| Formula | Space group | System | Functional | Longitudinal sound speed in the polycrystalline material [km s⁻¹] | Transverse wave speed cT in a polycrystalline solid [km s⁻¹] | Debye temperature (elastic) [K] |
|---|---|---|---|---|---|---|
| orthorhombic BaAuSn | Imm2, no. 44 | - | DFT (PBEsol) | 3.085 | 1.716 | 187.3 |
| Sr2Ga2Al | Immm | - | DFT (PBEsol) | 3.936 | 2.223 | 245.5 |
| cubic SrCaAuP | F-43m, no. 216 | - | MACE-MPA-0 (machine-learned potential) | 3.267 | 1.653 | 187.9 |
| cubic LiCuSe | F-43m, no. 216 | - | PET-OMat-S (machine-learned potential) | 4.516 | 2.279 | 298.5 |
| In2SbP | Cm | - | PET-MAD-S 1.6 (machine-learned potential) | 4.005 | 2.148 | 229.7 |
| TaNbCr4 | F-43m | - | MACE-MPA-0 (machine-learned potential) | 5.681 | 2.765 | 383.9 |
| orthorhombic ordered In0.2Ga0.6Al0.2P | Imm2, no. 44 | - | DFT (PBEsol) | 5.990 | 3.402 | 407.1 |
| orthorhombic ordered In0.2Ga0.4Al0.4As | Imm2, no. 44 | - | DFT (r2SCAN) | 5.158 | 2.971 | 341.3 |
| monoclinic ordered SnPtS2Te1.5Se0.5 | Cm, no. 8 | - | rVV10 | 3.088 | 1.730 | 194.9 |
| cubic Cs3AuO | Pm-3m, no. 221 | - | DFT-LDA | 2.216 | 1.042 | 106.9 |
| monoclinic Ba2SrCa3Mg6 | C2/m, no. 12 | - | DFT (r2SCAN) | 3.876 | 2.237 | 224.8 |
| orthorhombic ZrNbSi | Ima2, no. 46 | - | DFT (PBEsol) | 6.792 | 4.043 | 515.3 |
| TiRuCu4 | F-43m | - | PET-MAD-S 1.6 (machine-learned potential) | 5.638 | 3.093 | 443.1 |
| orthorhombic AlInGa4PAs5 | Pmm2, no. 25 | - | PET-MAD-S 1.6 (machine-learned potential) | 4.866 | 2.805 | 324.8 |
| monoclinic ordered CaMg2Te1.5S1.5 | C2/m, no. 12 | - | DFT (PBEsol) | 4.532 | 2.644 | 304.5 |
| YScB4 | Pmmm | 1 + 1 superlattice | DFT (PBEsol) | 9.592 | 6.194 | 913.8 |
| cubic Ba2TiGeO6 | Fm-3m, no. 225 | - | PET-OMat-S (machine-learned potential) | 6.733 | 3.944 | 556.5 |
| monoclinic ordered Mg0.25Cd0.75S0.5Te0.25Se0.25 | Cm, no. 8 | - | DFT (PBEsol) | 3.866 | 1.793 | 199.9 |
| monoclinic Cu2AgC3N3S3 | Cm, no. 8 | - | DFT (PBEsol) | 4.560 | 2.064 | 264.0 |
| cubic Zr6AuSn | Pm-3, no. 200 | - | PET-OMat-S (machine-learned potential) | 4.756 | 2.687 | 319.4 |
| Y2InSi | Amm2 | - | DFT (PBEsol) | 5.094 | 2.982 | 340.3 |
| SrCaAl4Pt2Pb2 | Amm2 | - | HISS | 3.967 | 2.144 | 253.7 |
| orthorhombic TiNbGe | Pmmn, no. 59 | - | DFT (PBEsol) | 5.649 | 2.781 | 364.5 |
| cubic Au6SnSb | Fm-3m, no. 225 | - | PET-OMat-S (machine-learned potential) | 2.627 | 0.635 | 79.71 |
| monoclinic CuAu3Sb8 | C2/m, no. 12 | - | DFT (PBEsol) | 3.480 | 1.517 | 174.5 |
| cubic SrCaCdGa | F-43m, no. 216 | - | SevenNet-0 (machine-learned potential) | 3.161 | 1.535 | 166.8 |
| monoclinic ordered Al0.2In0.4Ga0.4As | Cm, no. 8 | - | DFT (PBEsol) | 4.609 | 2.589 | 294.3 |
| cubic ZnCuSi | F-43m, no. 216 | - | SevenNet-l3i5 (machine-learned potential) | 4.515 | 1.904 | 257.1 |
| monoclinic Mg6Hf2ZrIn3 | C2/m, no. 12 | - | DFT (PBEsol) | 4.637 | 2.729 | 327.8 |
| antiperovskite Ca3NBi | Pm-3m | - | DFT (r2SCAN) | 5.129 | 3.254 | 372.2 |
| cubic Co2GaGe | Fm-3m, no. 225 | - | MACE-MPA-0 (machine-learned potential) | 5.305 | 2.378 | 349.6 |
| cubic Cu3AuI4 | P-43m, no. 215 | - | N12 | 2.938 | 1.412 | 154.5 |